| Compound | Space group | System | Method | Remark | Photon energy at α = 1 × 10⁴ cm⁻¹ [eV] |
|---|---|---|---|---|---|
| Ba₂HBr₂F | P4/nmm, tetragonal | gap: HSE06, wavelength: 589, thickness: 500 | r2SCAN with independent particles and HSE06's gap, where absorption reaches 1 per μm | by direct transitions alone, 0.59 eV above the indirect gap | 5.21 |
| CeSiO₄ | I4₁/amd, tetragonal | gap: HSE06, wavelength: 589, thickness: 500 | r2SCAN with independent particles and HSE06's gap, where absorption reaches 1 per μm | by direct transitions alone, 0.06 eV above the indirect gap | 3.39 |
| wolframite-type ScTaO₄ | P2/c, monoclinic | gap: HSE06, wavelength: 265, thickness: 500 | r2SCAN with independent particles and HSE06's gap, where absorption reaches 1 per μm | - | 5.90 |
| Ca₂VO₃ | P3̄m1, trigonal | gap: HSE06, wavelength: 589, thickness: 500 | r2SCAN+U with independent particles and HSE06's gap, where absorption reaches 1 per μm | 0.30 eV above the gap | 3.43 |